According to r2SCAN, the Cu-F pair (Cu on Mo's site and F off-centre on a vacant Mo site) in Mo (space group Im-3m) (108-site supercell) (remark: this method missed its lab check on indium's pairs in Cu and Ag; may include binding to the vacancy beside F; the interaction reaches far, so further shells and periodic images may matter) has a binding energy of the lowest-energy configuration found (positive = attractive) of 0.556 eV.